trigonal VMnAlC [#164]
functional: r2SCAN
reflectivity for light of wavelength 450 nm: 48 %
reflectivity for light of wavelength 550 nm: 48 %
reflectivity for light of wavelength 633 nm: 49 %
reflectivity for light of wavelength 650 nm: 49 %

Zr2FeRu [P4/mmm]
functional: r2SCAN
ρ × λ (worst axis): 27.7 ×10⁻¹⁶ Ω m²

orthorhombic Gd₃Ni₂Hg₂ [#65]
functional: r2SCAN
mean atoms-in-molecules (AIM) charge on Gd: 1.44 e
mean atoms-in-molecules (AIM) charge on Ni: -0.90 e
mean atoms-in-molecules (AIM) charge on Hg: -1.27 e

monoclinic BaCaCuS₃ [#12]
functional: r2SCAN
bulk modulus B0: 37 GPa

orthorhombic FePt (iron platinum) [#51]
functional: r2SCAN
real part of the dielectric constant at a wavelength of 633 nm: 2.6
imaginary dielectric function ε2(633 nm): 28

Y6Ge3AsS2 [C2/m]
functional: r2SCAN
volume: 24.0 Å³/atom

triclinic Na₂HgCdF₈ [#2]
functional: r2SCAN
first-neighbor distance r(Hg–F): 2.04 Å
first-neighbor distance r(Cd–F): 2.10 Å
first-neighbor distance r(Na–F): 2.31 Å

tetragonal Ta₄Nb₅V [#123]
functional: r2SCAN
mean atoms-in-molecules (AIM) charge on Ta: -0.12 e
mean atoms-in-molecules (AIM) charge on Nb: 0.06 e
mean atoms-in-molecules (AIM) charge on V: 0.17 e